TiTe₃ (P4/mmm) (biaxially strained by -1% in the (110) plane) was studied in DFT (PBEsol), where its strain perpendicular to the (110) plane equals 0.394 %.
Cu₂SiSe₄ (I-42m) (biaxially strained by +0.8% in the (110) plane) was studied in r2SCAN meta-GGA, where its strain perpendicular to the (110) plane equals -0.811 %.
SnGe₄Se₃Te₂ (I4mm) (biaxially strained by +1% in the (110) plane) was studied in r2SCAN meta-GGA, where its strain perpendicular to the (110) plane equals -0.065 %.
Y₄Rh₃Pt (P4/mmm) (biaxially strained by +1% in the (110) plane) was studied in r2SCAN meta-GGA, where its strain perpendicular to the (110) plane equals -1.084 %.
V₃Ru₂ (P4/mmm) (biaxially strained by -2% in the (110) plane) was studied in r2SCAN meta-GGA, where its strain perpendicular to the (110) plane equals 1.962 %.
Mn₃AuN (P-4m2) (biaxially strained by +1.5% in the (110) plane) was studied in r2SCAN meta-GGA, where its strain perpendicular to the (110) plane equals -1.116 %.
Ti₂NiZn₅ (I4/mmm) (biaxially strained by -1% in the (110) plane) was studied in r2SCAN meta-GGA, where its strain perpendicular to the (110) plane equals 1.365 %.
Within r2SCAN meta-GGA, n = 2 Ruddlesden–Popper Sr₃Ti₂O₇ (biaxially strained by -3% in the (110) plane) is found to have a strain perpendicular to the (110) plane of 1.967 %.
Within r2SCAN meta-GGA, V3Mo4 (I4/mmm) (+0.75% biaxial strain in the (110) plane) is found to have a strain perpendicular to the (110) plane of -0.797 %.
Within r2SCAN meta-GGA, Sc₂Pd₂Pb (P4/mbm) (biaxially strained by -1.5% in the (110) plane) is found to have a strain perpendicular to the (110) plane of 1.559 %.
InSe (I4/mmm) (biaxially strained by -2% in the (110) plane) was studied in r2SCAN meta-GGA, where its strain perpendicular to the (110) plane equals 1.064 %.
RbGaHf₂O₆ (P4/mmm) (biaxially strained by +1.5% in the (110) plane) was studied in r2SCAN meta-GGA, where its strain perpendicular to the (110) plane equals -0.834 %.
Within DFT (PBEsol), CsRbH₂ (P4/mmm) (biaxially strained by +2.4% in the (110) plane) is found to have a strain perpendicular to the (110) plane of -1.252 %.
TaPd₇ (I4/mmm) (biaxially strained by +3% in the (110) plane) was studied in r2SCAN meta-GGA, where its strain perpendicular to the (110) plane equals -2.118 %.
Within r2SCAN meta-GGA, La₂CoNiCu₂Si₄ (P4mm) (biaxially strained by +1.5% in the (110) plane) is found to have a strain perpendicular to the (110) plane of -1.371 %.
RuIn₃ (P4₂/mnm) (biaxially strained by +1% in the (110) plane) was studied in HSE06 hybrid DFT, where its strain perpendicular to the (110) plane equals -0.631 %.
MgZr₂Pt₉ (P4/mmm) (biaxially strained by -1% in the (110) plane) was studied in r2SCAN meta-GGA, where its strain perpendicular to the (110) plane equals 0.914 %.
Within r2SCAN meta-GGA, RhSn₂ (I4/mcm) (biaxially strained by +2% in the (110) plane) is found to have a strain perpendicular to the (110) plane of -1.510 %.
Within DFT (PBEsol), MnFeZrGe₂ (I-4m2) (biaxially strained by +1% in the (110) plane) is found to have a strain perpendicular to the (110) plane of -0.716 %.
Ta₂Co (I4/mcm) (biaxially strained by +2% in the (110) plane) was studied in r2SCAN meta-GGA, where its strain perpendicular to the (110) plane equals -2.284 %.
Within DFT (PBEsol), USn₃ (P4/mmm) (biaxially strained by +1.5% in the (110) plane) is found to have a strain perpendicular to the (110) plane of -0.884 %.
HfZr₂Ag (P4/mmm) (biaxially strained by +2% in the (110) plane) was studied in r2SCAN meta-GGA, where its strain perpendicular to the (110) plane equals -2.389 %.
Within r2SCAN meta-GGA, ScRhPtSn (I-4m2) (biaxially strained by +1.5% in the (110) plane) is found to have a strain perpendicular to the (110) plane of -0.900 %.
TaVSi₂As₂ (P4mm) (biaxially strained by +2.4% in the (110) plane) was studied in r2SCAN meta-GGA, where its strain perpendicular to the (110) plane equals -0.810 %.